Within DFT (r2SCAN), the (H_i + Hf_Ge) complex in hexagonal germanium oxide (charge +1, C1 symmetry) is found to have a H-O bond distance at the defect site of 1.011 angstrom, a d(H···O) from the defect H to the closest acceptor it faces of 1.623 angstrom and a total spin magnetic moment of 0 Bohr magnetons.
Interstitial H next to interstitial O in hexagonal La2O3 (P-3m1) (charge +1, at a 6-fold site of O, C1 symmetry) was studied in HSE06 at r2SCAN's lattice, where its H-O bond distance at the defect site equals 0.967 angstrom, its d(H···O) from the defect H to the closest acceptor it faces equals 2.076 angstrom and its d(O–O) at the defect equals 1.435 angstrom.